Calculated properties

When vacancy-assisted lithium migration in Nb<sub>4</sub>N<sub>3</sub> [I4/mmm, #139] (replacing niobium, with a niobium-site vacancy as its partner) is calculated with RPBE on r2SCAN geometries (remark: the same calculation in r2SCAN missed its lab check), the activation energy of diffusion at a fixed vacancy concentration is 3.31 eV. We ran HISS on F interstitial in 3:1:1 (In:Ga:Zn) amorphous In-Ga-Zn oxide (site where it relaxes to a fluoride ion in the -1 charge state, F coordinated to two In (2.20, 2.25 Å) and one Zn (2.26 Å), Fermi level at the CBM, referenced to ½F<sub>2</sub>) (remark: a learned potential made the glass; not checked against measurements; one site in one model) and found that its formation energy (charge -1) is -3.19 eV. When one impact of a neutral 5 eV H atom on monolayer of WSe2 (incident along the normal, on a line that passes 0.51 Å from Se at the top and 1.48 Å from W 1.7 Å below the top, slab at 0 K, depths below the host's highest atom, negative above it) is calculated with r2SCAN molecular dynamics (remark: one trajectory, not a mean), the distance from the projectile to its nearest atom (at 0.3 fs) is 3.15 Å, the distance from the projectile to its nearest atom (at 2.3 fs) is 2.53 Å, the distance from the projectile to its nearest atom (at 4.3 fs) is 1.92 Å, the distance from the projectile to its nearest atom (at 6.4 fs) is 1.33 Å, the distance from the projectile to its nearest atom (at 7.8 fs) is 1.08 Å and the distance from the projectile to its nearest atom (at 9.3 fs) is 1.28 Å. When gaseous GaOBr (name: bromooxogallium) is calculated with binary-encounter-Bethe (BEB) theory on G0W0 levels//ωB97X-D3(BJ) (remark: not checked against measurements), the total electron-impact ionization cross section at 12 eV is 0.270 Å², the total electron-impact ionization cross section at 15 eV is 1.45 Å², the total electron-impact ionization cross section at 20 eV is 3.48 Å², the total electron-impact ionization cross section at 30 eV is 6.00 Å², the total electron-impact ionization cross section at 50 eV is 8.10 Å² and the total electron-impact ionization cross section at 70 eV is 8.57 Å². We ran hybrid DFT (HSE06) on the V<sub>C</sub>-H<sub>i</sub> associate in 4H-SiC [P6<sub>3</sub>mc, #186] (at a hexagonal (h) C lattice site, total spin moment 1 μB in the +2 charge state and 0 μB in the +1 charge state, a metastable rather than ground state in the +1 charge state) (remark: one charge is never the lowest (negative U); such barriers missed their lab check, and real ones can be far lower) and found that its Marcus capture barrier (hole capture at charge +1) is 0.01 eV. When the Zr<sub>In</sub>-O<sub>i</sub> associate in bixbyite In<sub>2</sub>O<sub>3</sub> [Ia-3, #206] (charge 0, spin 1/2, on the In site with 6 O at a mean 2.19 Å, about C1 symmetry, nucleus: In with 6 O at 2.09 to 2.22 Å, 3.8 Å from the atom with the most spin) is calculated with PBEsol on HSE06 geometries (remark: this charge is never the stable one; the isotropic part lacks core polarization), the isotropic ¹¹⁵In hyperfine coupling a is -37.2 MHz and the axial ¹¹⁵In hyperfine coupling b (A∥ = a + 2b) is 3.35 MHz. When the La<sub>Hf</sub>-N<sub>O</sub> associate in baddeleyite-type HfO<sub>2</sub> (charge -1, spin 1/2, on the O site with 4 Hf at a mean 2.20 Å, about C1 symmetry, nucleus: O with 2 Hf at 1.97 to 2.05 Å and 1 La at 2.23 Å, 4.45 Å from the atom with the most spin) is calculated with r2SCAN on HSE06 geometries (remark: this charge is never the stable one; in a test radical the isotropic part was over 25% off the all-electron value), the isotropic ¹⁷O hyperfine coupling a is -9.72 MHz and the axial ¹⁷O hyperfine coupling b (A∥ = a + 2b) is -3.86 MHz. We ran hybrid DFT (HSE06) on interstitial nickel diffusion in wurtzite BeO (path: the lowest for long-range travel within one plane, charge 0) (remark: not checked against measurements) and found that its migration barrier is 0.44 eV. We ran TASK on r2SCAN geometries on α-Ga<sub>2</sub>O<sub>3</sub> (R-3c) containing 2.6×10²¹ cm⁻³ substitutional Mo on Ga sites (6.25% site fraction) (periodically doped with neutral impurities, r2SCAN cell parameters from before doping, excluding SOC) (remark: not checked against measurements) and found that its share of the conduction band edge on Mo is 1.0 % and its spin splitting of the conduction band edge (minority minus majority) is 0.080 eV. When Bi on Si's site next to interstitial Si in diamond cubic Si [Fd-3m] (in its lowest form at each charge) is calculated with hybrid DFT (HSE06), the relaxation volume (charge 0) is 26.2 Å³, the slope of the formation energy with tensile biaxial strain in the (001) plane (charge 0, minimum over orientations) is -313 meV/%, the slope of the formation energy with tensile biaxial strain in the (001) plane (charge 0, maximum over orientations) is 20 meV/%, the slope of the formation energy with tensile strain under uniaxial stress along [110] (charge 0, minimum over orientations) is -191 meV/% and the slope of the formation energy with tensile strain under uniaxial stress along [110] (charge 0, maximum over orientations) is 10 meV/%. When gaseous Fe(C8H7F3NOS)2 (C8H7F3NOS has SMILES Cc1nc(C=C([O-])C(F)(F)F)sc1C) (from the crystal with space group C2/c, 4 formula units per primitive cell) is calculated with rev-vdW-DF2, the dipole moment is 8.24 D, the lowest harmonic wavenumber is 15 cm-1, the mean Fe-O bond length is 1.901 Å and the mean Fe-N bond length is 2.020 Å. We ran r2SCAN+rVV10 on c-CeO<sub>2</sub>(111) (fluorite, Fm-3m, free-standing slab, 5 cation layers) (1 O removed per 51 Å² of each surface, with 2 Cl added in place of each) (remark: not checked against measurements) and found that its spacing between cation layers 1 and 2 (counted from the surface, mean of both faces) is 3.120 Å and its spacing between cation layers 2 and 3 (counted from the surface, mean of both faces) is 3.135 Å.